## Sn2SrO5(0 1 0) (Cmcm, #63)
r2SCAN results
E_surf: 0.67 J m⁻²

## LiTl2CrF6 (R-3m), (11-23) surface
r2SCAN results
E_surf: 0.37 J m⁻²

## SrPtAg4 (P-6m2), (11-21) surface
PBEsol results
E_surf: 1.02 J m⁻²

## SnPdLi2(2 1 0) (F-43m, #216)
r2SCAN results
E_surf: 0.98 J m⁻²

## BiTl3O3(2 1 1) (P213, #198)
r2SCAN results
remark: perhaps lowered by a distortion
E_surf: 0.19 J m⁻²

## In2SeS2(2 1 3) (I41md, #109)
r2SCAN+rVV10 results
E_surf: 0.58 J m⁻²

## K5InSe4 (Pbca), (111) surface
r2SCAN+rVV10 results
E_surf: 0.19 J m⁻²

## BF12C2ClO2(1 0 0) (P1, #1)
r2SCAN+rVV10 results
E_surf: 0.10 J m⁻²

## alpha-Sn4Ir(01-12)
r2SCAN results
E_surf: 0.79 J m⁻²

## SnIrTh(11-20) (P-62m, #189)
LDA results
E_surf: 1.62 J m⁻²

## WSi (P-6m2), (21-31) surface
r2SCAN results
E_surf: 2.43 J m⁻²

## PbGeSe2(10-17) (R3m, #160)
r2SCAN+rVV10 results
E_surf: 0.40 J m⁻²